DFT results

## B2 MnPd (#221), -1.2% biaxial strain in the (001) plane
rev-vdW-DF2 results
remark: not the ground state; doubtful
mean Fermi velocity: 4.816 10⁵ m/s

## L12-ordered Au<sub>3</sub>Cu
PBEsol results
mean Fermi velocity: 8.201 10⁵ m/s
Drude plasma energy (mean over directions): 6.966 eV
resistivity times mean free path, ρλ (mean over directions): 10.83 10⁻¹⁶ Ω m²

## ZrAgZn<sub>2</sub> (#123)
r2SCAN results
remark: doubtful
mean Fermi velocity: 3.641 10⁵ m/s

## BaSrPdMg (#160)
mBEEF results
remark: doubtful
mean Fermi velocity: 3.178 10⁵ m/s

## ZrCdIn<sub>2</sub> (#123)
r2SCAN results
remark: doubtful
mean Fermi velocity: 7.519 10⁵ m/s

## L10 NiFe, -1.5% uniaxial strain along [100]
PBEsol results
remark: doubtful
mean Fermi velocity: 4.518 10⁵ m/s

## ZnGe (#36)
PBEsol results
mean Fermi velocity: 8.599 10⁵ m/s
Drude plasma energy (mean over directions): 6.378 eV
resistivity times mean free path, ρλ (mean over directions): 12.21 10⁻¹⁶ Ω m²

## CaSn<sub>2</sub>Bi (#123)
PBEsol+D3(BJ) results
remark: doubtful
mean Fermi velocity: 6.892 10⁵ m/s